DFT results

Within DFT-PBEsol, Pd2Co3 [R-3m] (+1.6% biaxial strain in the (001) plane) is found to have a N(E) within ~0.2 eV of EF of 1.025 states/eV per atom, a spin polarization around the Fermi energy of -70.68 %, a highest spin moment of any atom of 1.904 Bohr magnetons and a ⟨σ∥⟩ (tension positive) of 6.384 GPa. Within DFT (LDA), WCoAs [P4/nmm] (on the lattice of MnCoAs) is found to have a N(E) within ~0.2 eV of EF of 0.912 states/eV per atom, a spin polarization around the Fermi energy of 3.85 % and a highest spin moment of any atom of 0.142 Bohr magnetons. TiW3 [P2/m] (-0.75% uniaxial strain along [001]) was studied in DFT-PBEsol, where its N(E) within ~0.2 eV of EF equals 0.835 states/eV per atom. Hf2TaS3Se3 [P3m1, No. 156] (biaxially strained by -3.6% in the (0001) plane) was studied in PBE+rVV10L, where its N(E) within ~0.2 eV of EF equals 0.313 states/eV per atom. Within WC, NiW [P4/mmm, No. 123] is found to have a N(E) within ~0.2 eV of EF of 0.907 states/eV per atom and an average Fermi velocity of 4.230 10⁵ m/s. TaAs [P-6m2] (-3% biaxial strain in the (0001) plane) was studied in optB88-vdW, where its N(E) within ~0.2 eV of EF equals 0.110 states/eV per atom, its E_strained − E_unstrained equals 24.55 meV atom⁻¹ and its ⟨σ∥⟩ (tension positive) equals -7.627 GPa. Within DFT (LDA), L12 Ni3Ge [Pm-3m] (remark: doubtful) is found to have a N(E) within ~0.2 eV of EF of 0.447 states/eV per atom. Pt3PdGe4 [Pm] was studied in AM05, where its N(E) within ~0.2 eV of EF equals 0.266 states/eV per atom. Within DFT-PBEsol, RuNiAl2 [P4/mmm, No. 123] is found to have a N(E) within ~0.2 eV of EF of 0.352 states/eV per atom and an average Fermi velocity of 5.287 10⁵ m/s. Within vdW-DF-C09, zinc blende tantalum monocarbide is found to have a N(E) within ~0.2 eV of EF of 0.361 states/eV per atom and an average Fermi velocity of 6.933 10⁵ m/s. Within DFT-PBE, TaNbN [Cm, No. 8] (biaxially strained by -0.8% in the (001) plane) is found to have a N(E) within ~0.2 eV of EF of 0.375 states/eV per atom, an E_strained − E_unstrained of 2.074 meV atom⁻¹ and a ⟨σ∥⟩ (tension positive) of -3.413 GPa. Within DFT-PBEsol, NbWSi4 [C2/m] (-3% biaxial strain in the (001) plane) is found to have a N(E) within ~0.2 eV of EF of 0.270 states/eV per atom, an E_strained − E_unstrained of 36.08 meV atom⁻¹ and a ⟨σ∥⟩ (tension positive) of -14.15 GPa. Within DFT-PBE, TaN (tantalum mononitride) [P-62m, No. 189] is found to have a N(E) within ~0.2 eV of EF of 0.094 states/eV per atom. L11 PdAg was studied in DFT-PBE, where its N(E) within ~0.2 eV of EF equals 0.493 states/eV per atom and its average Fermi velocity equals 6.367 10⁵ m/s. VNbN2 [P3m1, No. 156] (at 3 GPa) was studied in PBE+SOC, where its N(E) within ~0.2 eV of EF equals 0.537 states/eV per atom and its average Fermi velocity equals 2.691 10⁵ m/s. K2TaCl6 (potassium hexachlorotantalate(IV)) [Fm-3m, No. 225] was studied in DFT-PBEsol, where its N(E) within ~0.2 eV of EF equals 0.776 states/eV per atom. CaAgCoAs2 [I-4m2] was studied in DFT-PBEsol (remark: not the ground state), where its N(E) within ~0.2 eV of EF equals 0.742 states/eV per atom, its spin polarization around the Fermi energy equals -48.90 % and its highest spin moment of any atom equals 0.817 Bohr magnetons. Within rev-vdW-DF2, ZrSi3C2Ge2 [P3m1, No. 156] is found to have a N(E) within ~0.2 eV of EF of 0.370 states/eV per atom. HfTaAlC [P-3m1, No. 164] (+2.4% [0001] uniaxial strain) was studied in SCAN, where its N(E) within ~0.2 eV of EF equals 0.318 states/eV per atom. Within WC, CoFe [Pm-3m, No. 221] (+2% [111] uniaxial strain) is found to have a N(E) within ~0.2 eV of EF of 0.746 states/eV per atom, a spin polarization around the Fermi energy of -62.29 % and a highest spin moment of any atom of 2.730 Bohr magnetons. When unstrained Fe0.5Co0.5 (B2, Pm-3m) is measured, the ordered moment is 3 μB (for Fe, ordered alloy, approximate value, polarised neutron diffraction). Within DFT-r2SCAN, CdSn2As2 [R-3m, No. 166] is found to have a N(E) within ~0.2 eV of EF of 0.259 states/eV per atom. Within RPBE, CoIn2 [I4/mmm, No. 139] is found to have a N(E) within ~0.2 eV of EF of 0.782 states/eV per atom, an average Fermi velocity of 4.273 10⁵ m/s, a spin polarization around the Fermi energy of -19.17 % and a highest spin moment of any atom of 0.829 Bohr magnetons. TiSnS2Se2 [C2/m, No. 12] (+3% [010] uniaxial strain) was studied in vdW-DF, where its N(E) within ~0.2 eV of EF equals 0.299 states/eV per atom, its E_strained − E_unstrained equals 5.122 meV atom⁻¹ and its uniaxial stress σ (positive in tension) equals 2.202 GPa. HfZrWMo3 [R3m, No. 160] (biaxially strained by +3% in the (0001) plane) was studied in PW91, where its N(E) within ~0.2 eV of EF equals 0.530 states/eV per atom.